Calculated properties

NbSn2 (space group I4/mcm)
functional: PET-MAD-S 1.6 (machine-learned potential)
energy per atom referenced to the Fddd structure: 53.66 meV/atom

MgScIr4 (space group #216)
functional: DFT-r2SCAN
volume: 16.5 Å3/atom

Ti2Mo3 (space group R-3m)
functional: DFT-r2SCAN
density of electronic states g(E) within roughly 0.2 eV on either side of the Fermi level: 0.952 states/eV per atom

PtAgCu6 (space group #123)
functional: r²SCAN+SOC
volume: 12.7 Å3/atom